Computed values

Cs$_5$S$_2$Cl in P2$_1$/c, #14 by HSE06 under pressure (with r2SCAN+rVV10's cells and pressures) => HSE06 volume deformation potential of the minimum direct band gap -3.71 eV